- H/Si(110) at a coverage of one H on every top-layer Si atom, etch step (*Si)SiCl3 + HCl(g) → *SiH + SiCl4(g) (HCl breaking the last Si-Si back bond; once the site has reacted with 2 HCl), cell area 1.25 nm²: HSE06-D3(BJ)//r2SCAN+rVV10 (remark: its k-points omit Γ, so the gap may be too wide; may include the relief of strain in an etched pit) calculated band gap E_g of the thin slab after reaction (surface states included, any gas-phase product removed) 2.55 eV, slab HOMO energy vs. vacuum after reaction, with any gas-phase product removed -5.59 eV, lowest unoccupied energy level of the slab relative to vacuum after the reaction step and removal of any gaseous product -3.03 eV